First-principles data

crystal & space group & system & method & remark & isotropic component of the ⁵⁷Fe A tensor [MHz] & iron-57 axial hyperfine constant (A∥ − A$_{iso}$)/2 [MHz] \\
\hline
wurtzite GaN & P63mc & As on N's site next to Fe on Ga's site, charge -1, spin 2, about C1 symmetry, nucleus: Fe with 3 N at 1.98 to 2.08 Å and 1 As at 2.31 Å, part of the defect and with the most spin & r²SCAN on HSE06 geometries & transition-metal guests' couplings missed their lab check; the orbital term is left out, and may be large & -7.46 & 4.98 \\